Relaxed structures from a DFT study of H2 adsorbed on Rh(111) precovered with 1.9 hfac per nm²

They can include metastable forms and reference structures, such as a clean host or a free molecule. Learned potentials proposed many of the starting structures, and made any amorphous part.

A slab (C15F18H3O6Rh100), relaxed in rev-vdW-DF2 with the first 50 atoms held:
142
Lattice="13.4753 0 0 -6.7377 11.67 0 0 0 25" pbc="T T F"
Rh 0 1.556 6
Rh 2.695 1.556 6
Rh 5.39 1.556 6
Rh 8.085 1.556 6
Rh 10.78 1.556 6
Rh -1.347 3.89 6
Rh 1.348 3.89 6
Rh 4.043 3.89 6
Rh 6.738 3.89 6
Rh 9.433 3.89 6
Rh -2.695 6.224 6
Rh 0 6.224 6
Rh 2.695 6.224 6
Rh 5.39 6.224 6
Rh 8.085 6.224 6
Rh -4.043 8.558 6
Rh -1.347 8.558 6
Rh 1.348 8.558 6
Rh 4.043 8.558 6
Rh 6.738 8.558 6
Rh -5.39 10.892 6
Rh -2.695 10.892 6
Rh 0 10.892 6
Rh 2.695 10.892 6
Rh 5.39 10.892 6
Rh 1.348 0.778 8.2
Rh 4.043 0.778 8.2
Rh 6.738 0.778 8.2
Rh 9.433 0.778 8.2
Rh 12.128 0.778 8.2
Rh 0 3.112 8.2
Rh 2.695 3.112 8.2
Rh 5.39 3.112 8.2
Rh 8.085 3.112 8.2
Rh 10.78 3.112 8.2
Rh -1.347 5.446 8.2
Rh 1.348 5.446 8.2
Rh 4.043 5.446 8.2
Rh 6.738 5.446 8.2
Rh 9.433 5.446 8.2
Rh -2.695 7.78 8.2
Rh 0 7.78 8.2
Rh 2.695 7.78 8.2
Rh 5.39 7.78 8.2
Rh 8.085 7.78 8.2
Rh -4.043 10.114 8.2
Rh -1.347 10.114 8.2
Rh 1.348 10.114 8.2
Rh 4.043 10.114 8.2
Rh 6.738 10.114 8.2
Rh 5.395 0 10.346
Rh -1.338 2.33 10.343
Rh 2.713 0.017 10.416
Rh 8.062 0.016 10.438
Rh 10.778 0.017 10.386
Rh 1.353 2.349 10.371
Rh 6.755 2.334 10.363
Rh 9.428 2.334 10.361
Rh 4.044 2.358 10.384
Rh -0.01 4.647 10.416
Rh -2.692 4.675 10.353
Rh 2.69 4.672 10.36
Rh 5.402 4.664 10.365
Rh 8.087 4.665 10.362
Rh -4.045 7.014 10.371
Rh -1.346 6.998 10.354
Rh 1.34 6.993 10.353
Rh 4.034 6.996 10.365
Rh 6.717 6.991 10.401
Rh -5.378 9.329 10.374
Rh -2.698 9.338 10.354
Rh -0.004 9.335 10.368
Rh 2.689 9.345 10.358
Rh 5.396 9.335 10.351
Rh -6.699 11.662 10.39
Rh 0.025 1.538 12.51
Rh 10.851 1.511 12.532
Rh 5.426 1.564 12.497
Rh 4.128 3.878 12.503
Rh 6.805 3.893 12.546
Rh -2.687 6.227 12.505
Rh -0.013 6.233 12.515
Rh 8.111 6.23 12.524
Rh 6.709 8.543 12.525
Rh 1.367 8.554 12.519
Rh 4.046 8.585 12.521
Rh 2.706 10.882 12.53
Rh 5.408 10.87 12.514
Rh -2.665 10.962 12.516
Rh 2.722 1.613 12.571
Rh -1.351 3.858 12.585
Rh 9.457 3.934 12.564
Rh 5.399 6.21 12.589
Rh 2.692 6.278 12.606
Rh -1.323 8.527 12.581
Rh -5.356 10.898 12.594
Rh -0.008 10.889 12.598
Rh 1.336 3.935 12.719
Rh -4.039 8.521 12.699
Rh 8.128 1.562 12.775
O 11.195 2.741 14.228
O 4.448 5.04 14.241
O -1.559 10.582 14.271
O 2.937 2.422 14.462
C 9.927 3.267 14.472
O 6.902 3.552 14.533
C 3.224 5.587 14.522
C -1.72 9.246 14.513
O -4.549 10.667 14.486
C 8.923 2.177 14.685
C 1.942 3.275 14.694
C 2.035 4.721 14.668
C -3.079 8.681 14.661
C -4.352 9.368 14.688
C 7.513 2.413 14.789
H 9.31 1.291 15.204
F 0.323 1.547 15.163
H 1.211 5.229 15.177
H -3.082 7.707 15.16
F 6.792 9.099 15.222
F 5.422 1.423 15.355
F -2.544 5.263 15.369
F 4.311 7.557 15.373
F 0.507 9.221 15.385
C 10.023 4.278 15.626
C 3.367 6.623 15.648
C -0.746 8.768 15.601
C 8.052 8.751 15.606
C 0.889 2.69 15.655
F -0.7 7.414 15.68
F 8.101 7.403 15.656
C 6.707 1.538 15.757
F 7.228 0.301 15.903
F -0.108 3.553 15.934
F 8.85 4.867 15.901
F 2.208 7.266 15.897
F 1.487 2.359 16.816
F 10.44 3.647 16.751
F 3.745 6 16.79
F -1.138 9.228 16.813
F -5.251 9.218 16.861
F 6.701 2.126 16.974
